compound, space group, functional, net magnetic moment [μB/atom]
UK4O5, "I4/m, No. 87", HSE06 hybrid DFT, 0.00